DFT results

With PBEsol+DMFT, we obtain for trigonal Nb3V2CN4 (space group P3m1) a largest paramagnetic-state d-shell local moment at long times of 0.197 μ_B, a largest instantaneous d-shell magnetic moment of 1.727 μ_B and an effective mass enhancement of 1.178. With PBEsol+DMFT, we obtain for hexagonal vanadium monoselenide (space group P-6m2) a largest paramagnetic-state d-shell local moment at long times of 0.559 μ_B, a largest instantaneous d-shell magnetic moment of 2.045 μ_B and an effective mass enhancement of 1.553.